With r²SCAN, we obtain for Ga2Mg9Ba (space group I4_1/amd, #141) a mean Ba Bader volume of 31.7 Å^3, a mean Mg Bader volume of 15.4 Å^3 and a mean Ga Bader volume of 56.0 Å^3.
Calculations on LaYPd4Sn2 (space group R-3m) with r²SCAN yield a mean La Bader volume of 21.7 Å^3, a mean Y Bader volume of 14.5 Å^3, a mean Pd Bader volume of 21.8 Å^3 and a mean Sn Bader volume of 22.3 Å^3.
Calculations on PaNa3S4 (space group Cmmm, #65) with r²SCAN yield a mean Na Bader volume of 9.3 Å^3, a mean Pa Bader volume of 18.9 Å^3 and a mean S Bader volume of 34.1 Å^3.
Calculations on SnRh3La3 (space group Cmcm, #63) with r²SCAN yield a mean La Bader volume of 22.5 Å^3, a mean Rh Bader volume of 24.1 Å^3 and a mean Sn Bader volume of 25.1 Å^3.
With r²SCAN+rVV10, we obtain for RbZnNpS3 (space group Cmcm) a mean Rb Bader volume of 27.8 Å^3, a mean Zn Bader volume of 13.1 Å^3, a mean Np Bader volume of 20.6 Å^3 and a mean S Bader volume of 32.3 Å^3.
Calculations on CrMo2Se2S4 (space group R3m) with r²SCAN+rVV10 yield a mean Cr Bader volume of 9.8 Å^3, a mean Mo Bader volume of 12.5 Å^3, a mean Se Bader volume of 24.0 Å^3 and a mean S Bader volume of 21.3 Å^3.
With r²SCAN, we obtain for 6H-perovskite ZnBa3Sb2O9 a mean Ba Bader volume of 22.6 Å^3, a mean Zn Bader volume of 8.6 Å^3, a mean Sb Bader volume of 8.9 Å^3 and a mean O Bader volume of 13.5 Å^3.
Calculations on YK2P2S7 (space group C2, #5) with r²SCAN+rVV10 yield a mean K Bader volume of 21.6 Å^3, a mean Y Bader volume of 14.8 Å^3, a mean P Bader volume of 10.2 Å^3 and a mean S Bader volume of 31.3 Å^3.
Calculations on U3PaCs4O12 (space group Im-3m, #229) with r²SCAN+U yield a mean Cs Bader volume of 27.6 Å^3, a mean Pa Bader volume of 15.8 Å^3, a mean U Bader volume of 15.5 Å^3 and a mean O Bader volume of 14.0 Å^3.
With r²SCAN, we obtain for SrCaMg4 (space group F-43m) a mean Sr Bader volume of 24.1 Å^3, a mean Ca Bader volume of 18.9 Å^3 and a mean Mg Bader volume of 34.1 Å^3.
Calculations on AgK5Cl6 (space group C2/m, #12) with r²SCAN+rVV10 yield a mean K Bader volume of 20.8 Å^3, a mean Ag Bader volume of 21.7 Å^3 and a mean Cl Bader volume of 35.7 Å^3.
With r²SCAN+U, we obtain for SnMn2O4 (space group Pbam, #55) a mean Mn Bader volume of 10.3 Å^3, a mean Sn Bader volume of 9.8 Å^3 and a mean O Bader volume of 12.6 Å^3.
Calculations on Rb2BaPbBr6 (space group P21/c) with r²SCAN+rVV10 yield a mean Rb Bader volume of 29.8 Å^3, a mean Ba Bader volume of 28.1 Å^3, a mean Pb Bader volume of 25.1 Å^3 and a mean Br Bader volume of 45.5 Å^3.
With r²SCAN+U, we obtain for TlFeCr2O8 (space group C2/m) a mean Tl Bader volume of 28.8 Å^3, a mean Fe Bader volume of 7.4 Å^3, a mean Cr Bader volume of 7.3 Å^3 and a mean O Bader volume of 16.2 Å^3.
Calculations on RuTa3Hf2 (space group P6_3/mmc, #194) with r²SCAN yield a mean Hf Bader volume of 15.8 Å^3, a mean Ta Bader volume of 19.6 Å^3 and a mean Ru Bader volume of 23.1 Å^3.
Calculations on GaInSr2S5 (space group Cmc2_1, #36) with r²SCAN yield a mean Sr Bader volume of 18.7 Å^3, a mean In Bader volume of 15.7 Å^3, a mean Ga Bader volume of 12.3 Å^3 and a mean S Bader volume of 29.1 Å^3.